formula & symmetry & system & functional & remark & result \\
\hline
BaAcO2Br & I4mm & - & BEEF-vdW & - & cell volume per atom 26.6 A^3/atom \\
orthorhombic PdPt$_3$ & Cmmm, #65 & on the lattice of Pt3Cu & PBEsol & - & room-temperature resistivity 7.1 μΩ-cm \\
VAgSi2 & P4/mmm & - & r2SCAN & - & cell volume per atom 14.7 A^3/atom \\
trigonal PtZrSSe$_3$ & P3m1, #156 & +2.25% biaxial strain in the (0001) plane & SCAN+rVV10 & - & E$_{strained}$ − E$_{unstrained}$ 11.96 meV/atom; mean in-plane stress (negative in compression) 3.695 GPa \\
trigonal B$_2$Al$_4$AsSb$_5$ & P3m1, #156 & +6.75% shear strain between [0001] and [1-100] & PBEsol & - & calculated VBM–CBM gap 0.00 eV \\
rhombohedral Ga$_2$Zn$_2$O$_5$ & R3m, #160 & +3% biaxial strain in the (10-10) plane, other dimensions held & HSE06 & without LO-TO splitting & ω$_{max}$(Γ) 631 cm-1 \\
monoclinic SnNa$_2$MgSSe$_3$ & Cm, #8 & - & r2SCAN & - & softest optical mode frequency at q = 0 (negative if unstable) 56.65 cm-1 \\
rhombohedral Ir$_4$P$_4$TeS$_3$ & R3, #146 & - & LDA & - & heat of formation -0.75 eV/atom \\
monoclinic B$_3$PAsSb & Cm, #8 & - & PBEsol & doubtful & ε$_s$ 10.9 \\
trigonal Ba$_3$O$_2$S & P-3m1, #164 & - & PBEsol & - & softest optical mode frequency at q = 0 (negative if unstable) 44.38 cm-1; relative permittivity ε$_r$ (electronic contribution, averaged over directions) 4.782; isotropically averaged refractive index n(λ → ∞) 2.187 \\
rhombohedral AuSr$_2$As & R-3m, #166 & - & SCAN & doubtful: it includes the strain energy of another functional's geometry & relative energy E$_{rel}$ (reference: Fm-3m structure) 52.52 meV/atom \\
In & I4/mmm & - & sX-LDA & - & mean Fermi speed 16.58 10⁵ m/s \\
tetragonal CuBaGe$_3$ & I4mm, #107 & - & MACE-MPA-0 (machine-learned potential) & without LO-TO splitting & ω$_{max}$(Γ) 169 cm-1 \\
rhombohedral AlTi$_2$C & R3m, #160 & - & r2SCAN & - & cell volume per atom 13.9 A^3/atom \\
tetragonal Ga$_3$PdIr$_2$ & P4/mmm, #123 & +3% shear strain between [100] and [001] & r2SCAN & - & electronic DOS in a window of about ±0.2 eV centered on the Fermi energy 0.220 states/eV per atom; E$_{strained}$ − E$_{unstrained}$ 1.850 meV/atom; shear stress 1.506 GPa \\
cubic In$_3$Ca & Pm-3m, #221 & - & PET-OMat-S (machine-learned potential) & - & bulk elastic modulus 37 GPa \\